Calculated properties

compound & space group & functional & bulk elastic modulus [GPa] \\
\hline
Zr7B8N3 & R3m & r²SCAN & 249 \\